Simulation summary

Q: What does DFT (r2SCAN) give for cerium zirconium palladium antimonide (CeZrPd2Sb2) [C2/m] (uniaxial [11-20] strain of +3%, laterally clamped)?
A: The net moment is 0.00 μB/atom.

Task: estimate the LDA (VWN) result for PtMn [P4/mmm] (-0.8% uniaxial strain along [001]).
Answer: net moment 0.00 μB/atom